With r2SCAN meta-GGA, we obtain for the intermetallic BaPtZn3(010) surface (Cmc2_1, no. 36) (d_slab = 12.0 Å) a mean nearest-neighbour distance of 2.669 Å, a slab thickness between the outermost nuclei of 10.52 Å and a minimum nearest-neighbour distance of 2.501 Å.
Calculations on the intermetallic V8Cr(100) surface (I4/mmm, no. 139) (d_slab = 8.8 Å) with r2SCAN meta-GGA yield a mean nearest-neighbour distance of 2.477 Å, a slab thickness between the outermost nuclei of 7.106 Å and a minimum nearest-neighbour distance of 2.416 Å.
Calculations on the intermetallic FeNi5(110) surface (P4/mmm, no. 123) (d_slab = 10.4 Å) with DFT (PBEsol) yield a mean nearest-neighbour distance of 2.422 Å, a slab thickness between the outermost nuclei of 8.766 Å and a minimum nearest-neighbour distance of 2.400 Å.
With r2SCAN+D3(BJ), we obtain for a free-standing 2D crystal of O7SeTe2 (Pmn2_1, no. 31) (number of layers: 2) a mean nearest-neighbour distance of 1.776 Å, a thickness d from the bottommost to the topmost atom of 16.98 Å and a mean layer spacing of 7.406 Å.
With HSE06+D3, we obtain for a free-standing 2D crystal of Cl6Cu2Te (R-3, no. 148) (1 monolayer) a mean nearest-neighbour distance of 2.283 Å, a thickness d from the bottommost to the topmost atom of 2.994 Å and a unit-cell edge length a of 6.547 Å.
Calculations on a (111)-oriented surface of Cs2ThI6 (cesium thorium iodide) (Fm-3m, no. 225) (d_slab = 13.7 Å) with HSE06 hybrid DFT yield a mean nearest-neighbour distance of 3.302 Å, a slab thickness between the outermost nuclei of 10.59 Å and a minimum nearest-neighbour distance of 3.049 Å.
Calculations on a slab model of the (11-20) surface of LaRhGe (lanthanum rhodium germanide) (slab thickness of about 8 Å, indexed in the ordered cell, Ge atoms nearest the surface replaced with Pb) with DFT (PBEsol) yield a mean nearest-neighbour distance of 2.656 Å, a thickness d from the bottommost to the topmost atom of 7.856 Å and a distance from a substituent to the closest unsubstituted atom of the slab of 2.710 Å.
Calculations on the (100) surface of Na2CdSnS4 (I-4) (6.4 Å film) with DFT (PBEsol) yield a mean nearest-neighbour distance of 2.474 Å, a slab thickness between the outermost nuclei of 6.079 Å and a minimum nearest-neighbour distance of 2.337 Å.
With r2SCAN meta-GGA, we obtain for the intermetallic La5RuSn2(010) surface (Pbam, no. 55) (d_slab = 6.2 Å) a mean nearest-neighbour distance of 2.971 Å, a slab thickness between the outermost nuclei of 4.699 Å and a minimum nearest-neighbour distance of 2.642 Å.
With r2SCAN meta-GGA, we obtain for the B19 NbPt(100) surface (d_slab = 9.2 Å) a mean nearest-neighbour distance of 2.730 Å, a slab thickness between the outermost nuclei of 7.024 Å and a minimum nearest-neighbour distance of 2.705 Å.
With r2SCAN meta-GGA, we obtain for the intermetallic MoNi3(001) surface (Pmmn, no. 59) (d_slab = 4.4 Å) a mean nearest-neighbour distance of 2.406 Å, a slab thickness between the outermost nuclei of 2.755 Å and a minimum nearest-neighbour distance of 2.383 Å.
With HSE06 hybrid DFT, we obtain for the Al3As3InSb(11-20) surface (R3m, no. 160) (d_slab = 6.3 Å) a mean nearest-neighbour distance of 2.492 Å, a slab thickness between the outermost nuclei of 4.935 Å and a minimum nearest-neighbour distance of 2.420 Å.
With r2SCAN meta-GGA, we obtain for the (110) surface of MgRh5Zn4 (P4/mmm) (8.5 Å film) a mean nearest-neighbour distance of 2.564 Å, a slab thickness between the outermost nuclei of 6.786 Å and a minimum nearest-neighbour distance of 2.520 Å.
Calculations on a free-standing 2D crystal of Cr2PdTe6 (chromium palladium telluride) (P-31m, no. 162) (1 monolayer) with r2SCAN+rVV10 yield a mean nearest-neighbour distance of 2.697 Å, a thickness d from the bottommost to the topmost atom of 3.307 Å and a unit-cell edge length a of 6.404 Å.
With r2SCAN+D3(BJ), we obtain for a free-standing 2D crystal of InBi2Se4 (indium bismuth selenide) (R-3m, no. 166) (1 monolayer) a mean nearest-neighbour distance of 2.863 Å, a thickness d from the bottommost to the topmost atom of 10.33 Å and a unit-cell edge length a of 4.138 Å.
With DFT (PBEsol), we obtain for a (110)-oriented surface of Zr3RuO (zirconium ruthenium oxide) (Cmcm, no. 63) (d_slab = 12.6 Å) a mean nearest-neighbour distance of 2.313 Å, a slab thickness between the outermost nuclei of 11.42 Å and a minimum nearest-neighbour distance of 2.110 Å.
Calculations on the Cd2Mg2S3Se(010) surface (Cm, no. 8) (d_slab = 6.2 Å) with HSE06 hybrid DFT yield a mean nearest-neighbour distance of 2.445 Å, a slab thickness between the outermost nuclei of 4.668 Å and a minimum nearest-neighbour distance of 2.360 Å.
Calculations on a (10-11)-oriented surface of InCrO3 (indium chromium oxide) (R-3, no. 148) (d_slab = 8.6 Å) with HSE06 hybrid DFT yield a mean nearest-neighbour distance of 1.900 Å, a slab thickness between the outermost nuclei of 8.220 Å and a minimum nearest-neighbour distance of 1.689 Å.
Calculations on the intermetallic Fe4Pd4Ni5(100) surface (I4/m, no. 87) (d_slab = 4.7 Å) with DFT (PBEsol) yield a mean nearest-neighbour distance of 2.420 Å, a slab thickness between the outermost nuclei of 4.030 Å and a minimum nearest-neighbour distance of 2.314 Å.
Calculations on a sheet of Ge2BiSb3Te8 (Pm) (1 layer) with r2SCAN+rVV10 yield a mean nearest-neighbour distance of 2.951 Å, a thickness d from the bottommost to the topmost atom of 11.16 Å, a unit-cell edge length a of 4.239 Å and a length of lattice vector b of 7.347 Å.
With r2SCAN meta-GGA, we obtain for a (10-10)-oriented surface of CaTaN2 (calcium tantalum nitride) (R-3m, no. 166) (d_slab = 5.4 Å) a mean nearest-neighbour distance of 2.024 Å, a slab thickness between the outermost nuclei of 6.302 Å and a minimum nearest-neighbour distance of 1.811 Å.
Calculations on the intermetallic BaCaPb(001) surface (P4/nmm, no. 129) (d_slab = 8.4 Å) with r2SCAN meta-GGA yield a mean nearest-neighbour distance of 3.485 Å, a slab thickness between the outermost nuclei of 5.827 Å and a minimum nearest-neighbour distance of 3.285 Å.
Calculations on a (001)-oriented surface of In2Se (indium(I) selenide) (C2/m, no. 12) (d_slab = 12.2 Å) with DFT (PBEsol) yield a mean nearest-neighbour distance of 2.823 Å, a slab thickness between the outermost nuclei of 11.80 Å and a minimum nearest-neighbour distance of 2.765 Å.
With DFT (PBEsol), we obtain for a (001) film of Au3Ag6In2 (about 10 Å thick (on the ordered crystal's own axes), with Bi for the outermost Ag) a mean nearest-neighbour distance of 2.863 Å, a thickness d from the bottommost to the topmost atom of 9.672 Å and a distance from a substituent to the closest unsubstituted atom of the slab of 2.943 Å.